Q: What does LDA give for V2MnAl [P42/mmc]?
A: The DOS within ~0.2 eV of E$_F$ is 0.636 states/eV per atom.

Q: What does HSE06 give for tetragonal Al$_4$Pt$_5$Mg [P4/mmm, #123]?
A: The DOS within ~0.2 eV of E$_F$ is 0.262 states/eV per atom.